{"formula": "Ni3Hf5", "sg": "#123", "xc": "PET-OMat-S (machine-learned potential)", "B0 [GPa]": 130}